Calculated properties

According to RPBE, RuAl (CsCl structure) Σ3 (111)[1-10] STGB containing Si substituted for Al (areal solute density 1.62 atoms/nm²) (remark: not checked against measurements; the solute's site lies off the boundary plane) has a segregation energy from the same sort of site in bulk RuAl (negative if bound) (most stable site) of 0.05 eV.